Relaxed structures from a DFT study of As on Ga's site near the interface of Al2O3 on cation-terminated In0.5Ga0.5As(001)

They can include metastable forms and reference structures, such as a clean host or a free molecule. Learned potentials proposed many of the starting structures, and made any amorphous part.

A periodic cell (Al58As49Ga27H2In28O98, charge +1, net moment 1 μB), relaxed in r2SCAN:
262
Lattice="11.849 0 0 0 11.7451 0 0.4268 0.5867 31.418" pbc="T T T"
In 6.539 5.657 0.013
In 0.524 0.093 0.103
Ga 9.09 3.129 0.071
O 7.894 10.573 0.147
Ga 2.688 3.331 0.249
In 11.43 6.6 0.269
In 6.148 0.048 0.464
Ga 2.953 9.143 0.871
Ga 8.997 9.264 0.875
As 4.406 4.761 1.513
As 7.664 1.811 1.647
As 10.263 4.701 1.648
As 1.719 1.684 1.839
As 1.562 7.457 1.827
As 7.548 7.47 1.764
As 10.575 10.777 1.891
As 4.445 10.625 2.019
In 0.066 3.228 3.119
In 5.947 3.278 3.07
Ga 9.045 0.375 3.223
Ga 3.122 6.087 3.196
Ga 8.907 6.07 3.245
In 6.026 8.971 3.304
In 0.114 9.113 3.323
Ga 3.035 0.353 3.405
As 1.709 4.641 4.638
As 7.664 10.554 4.632
As 4.49 1.811 4.718
As 10.33 1.85 4.715
As 7.541 4.635 4.696
As 4.352 7.6 4.741
As 10.32 7.574 4.673
As 1.709 10.556 4.798
In 6.062 0.262 6.136
In 0.122 6.139 6.12
Ga 8.988 9.082 6.13
In 11.911 0.323 6.163
Ga 3.062 3.226 6.157
Ga 8.944 3.241 6.187
In 6.003 6.149 6.173
Ga 3.05 9.095 6.237
As 1.691 1.769 7.632
As 4.403 4.686 7.639
As 10.347 4.704 7.62
As 7.609 7.645 7.621
As 4.439 10.58 7.644
As 10.331 10.556 7.612
As 7.613 1.745 7.651
As 1.668 7.618 7.653
Ga 3.05 0.297 9.093
Ga 8.98 0.268 9.089
In 6.01 3.23 9.104
In 11.93 3.227 9.101
Ga 3.049 6.153 9.086
Ga 8.996 6.184 9.075
In 6.017 9.105 9.111
In 11.913 9.102 9.105
As 7.631 4.72 10.547
As 10.349 1.725 10.564
As 4.405 1.771 10.573
As 1.665 4.73 10.56
As 4.425 7.594 10.554
As 10.335 7.628 10.597
As 1.666 10.58 10.565
As 7.615 10.57 10.58
In 6.05 0.343 12.029
Ga 8.993 3.23 11.983
Ga 3.03 3.267 11.99
Ga 3.02 9.051 11.959
Ga 8.949 9.085 12.047
In 11.925 0.279 12.086
In 6.071 6.194 12.052
In 11.956 6.186 12.082
As 4.42 10.517 13.35
As 1.652 1.862 13.484
As 7.618 1.853 13.51
As 4.441 4.705 13.462
As 10.342 4.668 13.492
As 10.276 10.543 13.532
As 7.629 7.642 13.605
As 1.677 7.693 13.563
Ga 3.068 0.276 14.697
Ga 3.111 6.181 14.905
Ga 8.94 0.327 14.951
In 5.97 3.265 15.012
Ga 9.005 6.074 15.012
In 6.002 9.21 14.967
In 11.896 3.278 15.069
In 11.757 9.021 15.063
As 1.58 10.741 16.159
As 4.526 1.46 16.267
As 1.869 4.678 16.402
As 7.442 10.818 16.444
As 10.315 1.698 16.478
As 4.47 7.673 16.468
As 7.621 4.641 16.555
As 10.571 7.205 16.555
Ga 2.837 9.183 17.468
Ga 3.067 2.844 17.565
In 6.482 6.631 17.813
In 0.334 0.519 17.891
Ga 8.85 2.916 18.011
In 6.064 0.464 18.275
O 1.408 8.203 18.261
In 1.065 6.128 18.401
O 9.8 10.038 18.373
O 1.618 2.085 18.527
O 7.651 8.332 18.513
As 9.56 8.288 18.546
O 7.845 1.533 18.917
O 4.258 3.368 18.902
H 9.585 3.752 19.089
O 2.806 10.164 19.151
O 3.113 6.068 19.502
O 4.429 0.754 19.648
Al 4.408 4.896 19.714
O 5.872 5.915 19.712
Al 1.363 9.185 19.716
O 0.707 4.522 19.767
O 5.735 10.226 19.75
O 11.748 11.731 19.857
Al 1.166 2.861 20.041
Al 7.176 9.266 20.015
Al 10.225 10.651 20.027
Al 4.094 10.844 20.199
O 11.536 9.387 20.337
Al 4.392 2.34 20.587
O 12.05 6.891 20.553
Al 8.028 1.508 20.711
O 8.759 9.696 20.828
O 6.307 2.367 20.907
O 11.495 2.45 20.858
O 9.603 0.459 21.006
O 2.309 8.427 21.014
O 2.562 2.836 21.106
Al 2.937 6.819 21.064
O 4.569 4.126 21.305
Al 0.455 5.36 21.277
O 6.97 8.044 21.279
Al 6.026 6.573 21.368
Al 11.496 0.755 21.546
O 8.65 3.066 21.539
Al 11.349 8.135 21.541
O 3.285 10.669 21.859
O 7.355 12.028 21.901
Al 10.36 3.249 22.003
Al 6.945 3.667 21.985
O 2.073 5.6 22.049
O 4.416 6.832 22
O 4.342 1.287 22.196
O 10.891 4.929 22.245
O 1.257 0.861 22.419
Al 3.063 4.045 22.438
O 6.894 5.402 22.366
O 9.911 7.527 22.373
Al 8.376 8.538 22.367
Al 6.004 1.138 22.649
Al 2.288 9.292 22.573
Al 8.984 11.501 22.718
O 0.483 8.89 22.793
O 10.891 11.261 22.815
Al 2.924 12.16 22.835
O 11.031 2.289 23.31
O 6.616 2.693 23.408
Al 10.212 6.122 23.515
O 8.617 9.927 23.505
O 1.584 3.713 23.606
O 4.168 4.684 23.734
O 3.015 8.139 23.698
Al 1.034 2.026 23.808
Al 3.823 6.516 23.845
O 7.686 7.673 23.808
Al 11.882 10.247 23.859
O 8.908 1.077 23.954
Al 7.169 6.025 24.08
O 1.878 10.382 24.121
O 8.908 5.194 24.217
O 2.818 1.309 24.373
O 11.754 6.369 24.394
O 6.203 12.183 24.374
Al 7.41 1.704 24.62
O 5.378 6.832 24.638
Al 1.174 5.099 24.704
Al 10.326 1.677 24.964
Al 8.266 8.947 25.015
Al 2.476 9.008 25.145
O 12.101 1.351 25.237
Al 5.066 4.487 25.239
O 2.62 5.949 25.218
O 6.797 4.754 25.26
O 6.421 9.543 25.328
O 11.046 9.598 25.252
O 9.561 7.547 25.468
Al 8.545 4.146 25.697
Al 11.47 7.783 25.684
O 10.273 3.37 25.787
Al 5.46 8.161 25.838
Al 3.71 1.405 25.905
Al 6.112 11.199 25.864
O 7.901 2.5 26.042
O 4.681 2.926 25.997
O 1.292 8.329 26.218
O 3.799 8.723 26.249
O 9.768 0.499 26.321
O 1.054 4.288 26.293
O 4.593 11.747 26.538
O 8.632 9.679 26.637
Al 10.316 10.507 26.723
O 4.541 5.315 26.842
Al 0.766 1.02 26.86
Al 2.638 5.082 27
O 11.185 6.572 27.028
Al 9.422 6.655 27.006
O 6.59 7.452 27.037
O 2.417 1.459 27.138
Al 11.447 3.657 27.106
O 12.134 11.15 27.094
O 8.733 5.062 27.229
O 6.976 12.048 27.203
Al 8.476 1.294 27.415
Al 2.649 8.063 27.619
Al 4.873 3.635 27.757
O 11.57 2.05 27.874
O 1.943 6.429 27.965
Al 7.645 8.831 27.991
Al 5.613 6.323 28.095
O 3.121 3.787 28.197
O 10.836 9.448 28.218
Al 12.132 6.201 28.443
O 4.192 7.506 28.436
O 8.892 7.475 28.406
O 6.051 9.694 28.375
Al 5.44 12.07 28.369
O 4.936 2.064 28.494
O 8.716 2.692 28.533
O 6.259 4.623 28.467
Al 0.403 10.368 28.638
Al 8.007 4.257 28.714
O 11.776 4.489 28.688
O 1.998 9.482 28.705
Al 3.103 1.927 28.776
O 9.274 12.078 28.868
O 3.729 11.873 29.147
Al 10.667 1.339 29.271
Al 5.23 8.551 29.415
Al 9.992 8.464 29.45
O 8.439 9.503 29.477
O 6.258 7.125 29.706
O 11.447 7.182 29.667
O 11.817 11.723 29.748
Al 3.057 10.444 29.778
Al 8.112 11.154 29.811
O 6.538 11.982 29.837
O 1.732 2.115 29.92
Al 0.659 3.531 30.033
O 8.339 4.781 30.425
O 10.912 2.662 30.559
O 4.227 9.361 30.586
H 4.136 3.26 30.682
O 1.51 4.652 31.067
O 10.446 8.797 31.172
O 2.174 10.749 31.263

A periodic cell (Al58As49Ga27H2In28O98, charge +1, net moment 1 μB), relaxed in r2SCAN:
262
Lattice="11.849 0 0 0 11.7451 0 0.4268 0.5867 31.418" pbc="T T T"
In 0.462 0.122 0.043
In 6.527 5.624 0.005
Ga 9.096 3.138 0.097
O 7.877 10.602 0.14
Ga 2.656 3.311 0.228
In 11.449 6.589 0.266
In 6.131 0.061 0.463
Ga 2.903 9.164 0.847
Ga 8.975 9.273 0.838
As 4.394 4.726 1.508
As 7.663 1.8 1.66
As 10.267 4.702 1.658
As 7.543 7.452 1.733
As 1.695 1.654 1.817
As 1.563 7.449 1.825
As 10.559 10.769 1.875
As 4.428 10.609 2.004
In 0.053 3.195 3.106
In 5.934 3.252 3.067
Ga 9.032 0.342 3.219
Ga 3.12 6.059 3.181
Ga 8.891 6.056 3.23
In 6.006 8.935 3.268
In 0.089 9.095 3.299
Ga 3.013 0.326 3.385
As 1.71 4.597 4.616
As 7.653 10.499 4.609
As 4.478 1.769 4.703
As 10.329 1.808 4.708
As 7.541 4.6 4.683
As 10.311 7.541 4.656
As 4.354 7.559 4.728
As 1.702 10.511 4.781
In 6.05 0.202 6.109
Ga 3.053 3.174 6.149
In 0.11 6.084 6.089
Ga 8.972 9.028 6.12
In 11.904 0.269 6.155
Ga 8.937 3.191 6.176
In 5.994 6.097 6.166
Ga 3.038 9.039 6.221
As 1.696 1.702 7.619
As 7.61 1.673 7.618
As 4.402 4.623 7.627
As 10.355 4.641 7.596
As 1.661 7.544 7.622
As 7.611 7.575 7.612
As 4.439 10.514 7.618
As 10.328 10.486 7.592
Ga 3.057 0.219 9.087
Ga 8.973 0.19 9.072
In 6.002 3.136 9.085
In 11.924 3.151 9.091
Ga 3.03 6.074 9.076
Ga 9.002 6.102 9.065
In 6 9.024 9.1
In 11.9 9.012 9.088
As 10.356 1.627 10.535
As 7.651 4.604 10.502
As 4.399 7.515 10.529
As 1.669 10.481 10.523
As 7.603 10.492 10.547
As 4.413 1.679 10.568
As 1.669 4.633 10.55
As 10.346 7.526 10.586
In 6.05 0.238 12.048
Ga 8.994 3.106 11.975
Ga 3.031 3.164 12.003
In 6.062 6.069 11.97
Ga 2.999 8.964 11.967
Ga 8.944 9.002 12.01
In 11.956 6.062 12.096
In 11.95 11.924 12.058
As 4.384 10.431 13.348
As 4.494 4.58 13.426
As 1.661 1.74 13.487
As 7.64 1.734 13.516
As 10.348 4.518 13.48
As 7.589 7.535 13.486
As 10.311 10.433 13.468
As 1.684 7.571 13.567
Ga 3.051 11.905 14.775
Ga 8.947 5.966 14.893
Ga 3.204 6.083 14.877
In 5.962 9.052 14.897
Ga 9.019 11.963 14.932
In 5.95 3.097 15.046
In 11.708 8.852 15.048
In 11.822 3.042 15.1
As 2.011 4.382 16.217
As 1.513 10.593 16.167
As 4.611 1.234 16.346
As 7.496 10.613 16.327
As 7.639 4.521 16.485
As 10.271 7.192 16.515
As 4.486 7.564 16.492
As 10.39 1.444 16.605
Ga 2.818 9.096 17.534
As 9.107 9.129 17.515
Ga 3.211 2.667 17.647
In 6.619 6.558 17.767
Ga 8.918 2.848 17.998
In 1.622 5.821 18.222
O 1.469 7.881 18.19
In 0.584 12.049 18.168
O 7.709 8.268 18.447
In 6.258 12.022 18.403
O 1.671 2.092 18.619
O 4.371 3.382 18.925
O 7.857 1.61 18.962
H 9.688 3.774 18.971
O 2.779 10.176 19.012
O 8.431 10.62 19.402
O 3.368 6.055 19.507
O 4.433 0.749 19.616
O 5.645 10.182 19.626
O 6.081 5.975 19.746
Al 0.922 8.51 19.724
O 0.803 4.693 19.781
Al 4.661 4.887 19.754
O 11.234 9.343 19.818
Al 7.225 9.416 19.817
O 11.623 11.776 20.042
Al 1.196 2.983 20.085
Al 3.997 10.828 20.095
Al 10.05 10.791 20.177
Al 4.439 2.296 20.592
O 11.911 7.175 20.659
Al 8.037 1.551 20.787
O 11.503 2.582 20.818
O 6.308 2.284 20.937
O 2.308 8.401 20.874
Al 3.142 6.9 21.032
O 2.657 2.985 21.078
O 9.604 0.649 21.211
Al 0.483 5.612 21.248
O 7.204 8.293 21.221
O 4.797 4.124 21.349
Al 6.239 6.785 21.361
O 8.585 3.198 21.517
Al 10.898 8.501 21.456
O 9.534 9.736 21.553
Al 11.431 0.93 21.692
O 3.214 10.696 21.782
Al 10.321 3.363 21.934
Al 6.769 3.759 21.944
O 7.354 11.993 21.949
O 2.169 5.72 21.97
O 4.595 6.988 21.972
O 4.327 1.284 22.194
O 10.957 5.013 22.189
O 1.275 0.995 22.396
Al 3.105 4.137 22.425
O 6.959 5.517 22.365
Al 2.17 9.335 22.413
O 9.841 7.495 22.501
O 0.345 9.205 22.494
Al 6.004 1.156 22.641
Al 8.434 8.671 22.57
Al 8.99 11.546 22.848
Al 2.9 12.167 22.819
O 10.874 11.551 23.13
O 11.041 2.396 23.242
O 6.533 2.773 23.393
Al 10.274 6.105 23.482
O 1.628 3.816 23.588
O 2.878 8.143 23.579
O 4.188 4.795 23.695
Al 1.081 2.126 23.805
Al 3.817 6.605 23.828
O 8.518 10.055 23.765
O 7.592 7.761 23.88
Al 11.85 10.325 23.856
O 8.834 1.251 23.968
Al 7.262 6.06 24.071
O 1.834 10.395 24.065
O 8.959 5.244 24.244
O 6.169 0.526 24.402
O 2.817 1.341 24.367
O 11.763 6.421 24.415
Al 7.333 1.841 24.64
Al 1.193 5.167 24.72
O 5.307 6.864 24.724
Al 10.337 1.71 24.883
Al 2.422 9.016 25.063
O 12.117 1.509 25.238
Al 5.067 4.64 25.233
O 2.644 6 25.237
Al 8.176 8.99 25.159
O 11.041 9.598 25.238
O 6.818 4.826 25.256
O 6.363 9.591 25.435
O 9.487 7.613 25.572
Al 8.56 4.183 25.708
Al 11.417 7.819 25.705
O 10.254 3.395 25.77
Al 3.709 1.48 25.893
Al 5.415 8.195 25.907
Al 6.086 11.27 25.866
O 4.657 3.033 25.968
O 7.836 2.574 26.11
O 1.266 8.351 26.189
O 3.742 8.787 26.187
O 9.766 0.532 26.269
O 1.057 4.346 26.295
O 4.58 11.825 26.564
O 8.611 9.736 26.744
Al 10.3 10.542 26.71
Al 0.755 1.083 26.845
O 4.554 5.375 26.884
Al 2.644 5.136 27.013
O 11.165 6.595 27.04
O 2.411 1.516 27.134
Al 11.439 3.697 27.077
Al 9.4 6.678 27.063
O 6.607 7.493 27.078
O 12.108 11.208 27.058
O 6.956 12.089 27.215
O 8.754 5.064 27.262
Al 8.478 1.296 27.367
Al 2.618 8.131 27.57
Al 4.878 3.684 27.735
O 11.567 2.105 27.87
O 1.944 6.487 27.968
Al 5.627 6.346 28.108
Al 7.657 8.849 28.067
O 3.124 3.84 28.205
O 10.847 9.468 28.215
Al 12.136 6.231 28.435
O 4.194 7.589 28.368
Al 5.428 12.137 28.368
O 4.929 2.12 28.483
O 6.296 4.627 28.46
O 8.888 7.474 28.485
O 6.091 9.72 28.476
O 8.86 2.675 28.555
Al 12.229 10.445 28.614
Al 8.042 4.226 28.715
O 11.771 4.523 28.678
O 1.979 9.555 28.669
Al 3.097 1.981 28.766
O 9.242 12.054 28.813
Al 10.54 1.456 29.213
O 3.728 11.928 29.167
Al 5.202 8.57 29.43
Al 10.023 8.487 29.469
O 8.468 9.508 29.552
O 6.183 7.111 29.742
O 11.464 7.199 29.676
O 11.751 11.804 29.708
Al 3.035 10.49 29.758
Al 8.084 11.167 29.791
O 6.533 12.05 29.839
O 1.734 2.16 29.923
Al 0.64 3.558 30.013
O 8.329 4.748 30.437
O 10.899 2.699 30.572
O 4.175 9.379 30.579
H 4.134 3.268 30.679
O 1.486 4.668 31.076
O 10.479 8.802 31.197
O 2.131 10.776 31.241

A periodic cell (Al58As49Ga27H2In28O98), relaxed in r2SCAN:
262
Lattice="11.849 0 0 0 11.7451 0 0.4268 0.5867 31.418" pbc="T T T"
In 6.542 5.626 0.028
In 0.494 0.081 0.121
Ga 9.081 3.103 0.073
O 7.92 10.62 0.12
Ga 2.685 3.286 0.235
In 11.438 6.617 0.3
In 6.158 0.068 0.443
Ga 2.946 9.167 0.897
Ga 8.998 9.286 0.852
As 4.412 4.727 1.505
As 10.277 4.685 1.637
As 7.674 1.805 1.666
As 7.573 7.466 1.741
As 1.731 1.664 1.84
As 1.581 7.46 1.845
As 10.581 10.766 1.907
As 4.475 10.63 2.016
In 0.093 3.227 3.116
In 5.967 3.28 3.087
Ga 9.07 0.373 3.239
Ga 3.156 6.076 3.193
Ga 8.932 6.07 3.235
In 6.058 8.966 3.292
In 0.133 9.114 3.345
Ga 3.067 0.352 3.409
As 1.75 4.627 4.629
As 7.706 10.533 4.624
As 4.526 1.8 4.725
As 10.376 1.843 4.715
As 7.58 4.637 4.695
As 4.399 7.586 4.729
As 10.349 7.559 4.677
As 1.749 10.553 4.801
In 6.119 0.249 6.127
In 0.172 6.128 6.112
Ga 9.028 9.071 6.143
In 0.114 0.326 6.181
Ga 3.108 3.222 6.165
Ga 8.999 3.241 6.183
In 6.055 6.155 6.187
Ga 3.101 9.084 6.229
As 7.681 1.728 7.624
As 1.752 1.767 7.645
As 4.461 4.678 7.637
As 10.413 4.69 7.613
As 1.729 7.597 7.633
As 7.664 7.64 7.644
As 10.385 10.546 7.61
As 4.511 10.56 7.622
Ga 3.147 0.286 9.08
Ga 9.048 0.271 9.094
In 0.146 3.232 9.126
In 6.086 3.208 9.08
Ga 3.111 6.148 9.091
Ga 9.077 6.169 9.082
In 0.128 9.079 9.088
In 6.069 9.105 9.141
As 7.724 4.67 10.511
As 1.78 10.533 10.503
As 10.429 1.71 10.573
As 4.502 1.76 10.563
As 1.746 4.729 10.578
As 4.482 7.575 10.569
As 10.426 7.608 10.592
As 7.681 10.587 10.58
In 0.233 0.247 12.013
Ga 9.084 3.23 12.009
Ga 3.143 3.264 11.994
In 6.165 6.14 12.005
Ga 3.073 9.033 11.993
Ga 9.031 9.087 12.021
In 6.143 0.363 12.068
In 0.21 6.196 12.125
As 4.477 10.526 13.341
As 1.797 1.802 13.437
As 10.469 10.515 13.432
As 4.543 4.705 13.473
As 10.451 4.656 13.502
As 7.708 7.602 13.502
As 7.721 1.867 13.559
As 1.748 7.707 13.657
Ga 3.114 11.952 14.758
Ga 9.165 0.334 14.874
In 6.008 9.127 14.886
In 0.211 3.208 14.994
Ga 9.145 6.142 14.989
Ga 3.246 6.191 14.962
In 6.067 3.303 15.078
In 11.71 8.957 15.182
As 8.207 10.069 15.909
As 1.56 10.741 16.21
As 4.607 1.464 16.303
As 1.972 4.638 16.363
As 10.493 1.708 16.465
As 7.644 4.898 16.513
As 4.581 7.723 16.589
As 10.253 7.401 16.793
Ga 2.745 9.1 17.522
Ga 3.139 2.877 17.601
Ga 9.099 3.302 17.737
In 0.415 6.041 17.902
In 6.818 7.105 17.985
In 0.468 0.533 18.09
As 7.728 10.707 18.101
O 1.511 7.84 18.201
In 5.953 1.027 18.574
O 1.651 2.248 18.617
O 9.316 11.078 18.648
O 7.994 2.141 18.705
H 10.035 4.106 18.706
O 4.471 3.265 18.887
O 7.358 9.218 19.026
O 2.363 10.084 19.131
O 4.015 0.771 19.645
O 3.542 5.867 19.579
O 0.718 4.816 19.707
Al 4.891 4.819 19.659
Al 1.127 8.711 19.681
O 6.234 6.047 19.767
O 11.405 9.478 19.887
Al 1.171 3.151 20.042
Al 10.262 10.841 20.095
O 11.685 11.958 20.059
O 5.048 9.984 20.19
Al 3.581 10.85 20.18
Al 8.276 1.798 20.403
O 11.844 7.24 20.526
Al 4.278 2.287 20.634
O 6.527 1.496 20.679
Al 6.645 9.775 20.687
O 11.498 2.685 20.839
Al 3.144 6.787 20.946
O 2.323 8.311 20.977
O 9.439 0.639 21.122
O 2.678 3.151 21.114
O 5.327 3.812 21.081
Al 0.406 5.719 21.172
O 8.609 3.316 21.366
Al 6.177 6.728 21.423
Al 10.899 8.515 21.371
O 9.442 9.749 21.383
O 7.066 8.242 21.475
Al 11.435 1.005 21.686
Al 10.331 3.447 21.949
Al 6.885 3.767 21.942
O 2.888 10.743 21.863
O 7.133 11.057 21.88
O 2.045 5.744 21.993
O 4.528 6.878 22.03
O 4.359 1.212 22.162
O 10.947 5.078 22.212
Al 6.082 0.764 22.359
O 1.254 1.142 22.394
O 6.953 5.485 22.423
O 9.835 7.49 22.46
Al 2.09 9.252 22.493
Al 2.774 4.182 22.567
Al 8.423 8.566 22.611
O 12.129 9.075 22.572
Al 9.015 11.289 22.674
Al 2.853 0.5 22.814
O 10.907 11.453 22.939
O 6.662 2.467 23.07
O 10.915 2.361 23.233
Al 10.24 6.142 23.52
O 4.116 4.712 23.571
O 1.419 3.822 23.674
O 2.868 8.127 23.67
O 8.815 0.971 23.825
Al 3.772 6.574 23.756
O 8.687 9.892 23.786
Al 0.99 2.105 23.865
Al 11.787 10.257 23.866
O 7.602 7.669 23.979
Al 7.251 5.984 24.113
O 1.726 10.329 24.18
O 8.95 5.184 24.251
O 6.165 12.09 24.251
O 2.749 1.396 24.36
Al 7.331 1.645 24.439
O 11.713 6.438 24.48
O 5.243 6.724 24.739
Al 1.084 5.177 24.815
Al 10.217 1.61 24.865
Al 2.381 8.985 25.147
O 12.01 1.382 25.215
Al 4.964 4.688 25.207
O 6.747 4.691 25.195
O 2.628 5.883 25.228
Al 8.192 8.917 25.191
O 11.013 9.57 25.291
O 6.345 9.51 25.407
O 9.49 7.557 25.612
Al 8.51 4.081 25.69
O 10.217 3.318 25.79
Al 11.385 7.801 25.787
Al 6.042 11.203 25.787
Al 3.671 1.48 25.876
O 7.85 2.421 25.881
O 4.569 3.055 25.933
Al 5.39 8.116 25.889
O 3.725 8.696 26.245
O 9.704 12.202 26.248
O 0.991 4.296 26.349
O 1.241 8.288 26.276
O 4.541 11.796 26.459
Al 10.26 10.494 26.738
Al 0.708 1.013 26.825
O 8.575 9.677 26.771
O 4.493 5.356 26.911
Al 2.603 5.064 27.042
O 2.359 1.467 27.105
Al 11.373 3.625 27.119
O 11.132 6.52 27.089
Al 9.367 6.605 27.09
O 6.545 7.432 27.088
O 12.065 11.155 27.111
O 8.656 5.016 27.227
O 6.913 12.014 27.157
Al 8.415 1.252 27.325
Al 2.6 8.052 27.637
Al 4.831 3.648 27.719
O 11.519 2.017 27.872
O 1.909 6.407 28.004
Al 7.607 8.797 28.084
O 3.083 3.767 28.211
Al 5.558 6.32 28.155
O 10.823 9.389 28.216
Al 5.425 12.07 28.335
O 4.897 2.053 28.406
O 8.564 2.642 28.443
O 6.197 4.615 28.499
Al 12.1 6.154 28.486
O 8.846 7.42 28.501
O 4.145 7.527 28.471
O 6.04 9.682 28.458
Al 12.221 10.339 28.636
Al 3.068 1.907 28.743
Al 7.93 4.212 28.714
O 11.717 4.445 28.716
O 1.97 9.482 28.724
O 9.259 12.043 28.8
O 3.716 11.861 29.114
Al 10.66 1.264 29.264
Al 9.986 8.436 29.482
Al 5.189 8.546 29.465
O 8.438 9.481 29.545
O 11.426 7.145 29.707
O 6.206 7.112 29.751
Al 3.035 10.451 29.787
Al 8.097 11.152 29.785
O 11.787 11.67 29.769
O 6.534 12.009 29.812
O 1.7 2.067 29.903
Al 0.63 3.481 30.033
O 8.314 4.725 30.417
O 10.873 2.604 30.545
O 4.194 9.371 30.617
H 4.13 3.216 30.664
O 1.501 4.597 31.057
O 10.483 8.82 31.181
O 2.175 10.772 31.28
